At the rev-vdW-DF2 level, NH2NH adsorbed on Ir(211) precovered with 1.6 hfac per nm² (1.82 nm² cell, hfac: hexafluoroacetylacetonate) shows a d(N_ads–Ir_surf), shortest of 1.95 Å, a d_N–H of the adsorbed species of 1.03 Å and an internal N-N bond length of the adsorbate of 1.44 Å.